Crystal & Case & Functional & Remark & Result \\
\hline
thermal ALD of CoSi on Co/Si-terminated CoSi(100) from CoCp(CO)2, then SiH3CH3 & doses: 10 Pa for 2 s then 100 Pa for 10 s, with 5 s purges & a mean-field microkinetic model on optB88-vdW//rev-vdW-DF2 (worse than guessing on published processes) & this model missed its lab check; growth from the precursor alone may be false; the model has no sink for the precursor's carbon, so any that stays limits growth; self-limited growth, off the film's composition, with solid C favoured & net per-cycle Co growth at 400 °C 0.50 atoms/nm²; net per-cycle Si growth at 400 °C 0.99 atoms/nm² \\
thermal ALD of CoSi2 on Si-terminated CoSi2(111) from Co(CH2CHCH2)(CO)3, then SiH4 & doses: 10 Pa for 2 s then 100 Pa for 10 s, with 5 s purges & a mean-field microkinetic model on rev-vdW-DF2 (worse than guessing on published processes) & this model missed its lab check; growth from the precursor alone may be false; the model has no sink for the precursor's carbon, so any that stays limits growth; unlimited, CVD-like growth from an endless supply of gas, with solid C favoured & net per-cycle Co growth at 300 °C 3.4 atoms/nm²; net per-cycle Si growth at 300 °C 6.8 atoms/nm²; net per-cycle Co growth at 400 °C 12 atoms/nm²; net per-cycle Si growth at 400 °C 23 atoms/nm² \\